First-principles data

Sb3AsTe6 in #11 was studied in hybrid DFT (HSE06), where its theoretical minimum direct band gap equals 0.47 eV and its theoretical band gap including spin-orbit coupling equals 0.28 eV.
Within r2SCAN, for the best-conducting or the mean polarisation, Ti2AlSi3 in #38 (remark: above a zero of ε1 at 0.92 eV that is too damped to count) is found to have a lowest plasmon resonance energy (max-conductivity or avg. polarization) of 18.69 eV.
Within DFT (r2SCAN), tricalcium aluminate in #161 (temperature: 300) is found to have a κph ∥ c (300 K, BTE, r2SCAN) of 1.62 W/m-K.
Ge(OH)Br in #2 was studied in r2SCAN+rVV10, where its cell volume per atom equals 18 A^3/atom.
Within DFT (r2SCAN), Ti6ON2 in P-31m (spin-orbit: if heavy) is found to have a r2SCAN resistivity of a square wire of width 8 nm at room temperature, including any spin-orbit correction of 111.8 micro-ohm cm.
Within r2SCAN, with HSE06's ε∞, CaLaCrTiO6 in Pc is found to have a highest zone-centre vibrational frequency including the LO shift of 762 cm⁻¹ and a static birefringence Δn(0) of 0.149.
Within optB86b-vdW, PdBr in #166 is found to have a ρ of 7.04 g/cc, a decomposition energy ΔEd (compound minus competing phases) of 32 meV/atom and a total density of states (TDOS) at EF of 0.45 per eV per atom.
Bi6TiO8(PO4)2 in #5 was studied in hybrid DFT (HSE06), where its cell volume per atom equals 14 A^3/atom.